Calculated properties

[r²SCAN+rVV10] Ge19As27Te40Se14 glass (at.%) (remark: a learned potential made the glass; its conductivities tend to be high): Cahill-Pohl minimum thermal conductivity at 300 K = 0.27 W/(m K), Cahill-Pohl minimum thermal conductivity at high temperature = 0.27 W/(m K), longitudinal speed of sound = 2.32 km/s, transverse speed of sound = 1.26 km/s
[r²SCAN+rVV10] Se75Si25 glass (remark: a learned potential made the glass; this method failed its lab check; its conductivities tend to be low): Allen-Feldman thermal conductivity at 300 K = 0.140 W/(m K), thermal diffusivity at 300 K = 0.117 mm²/s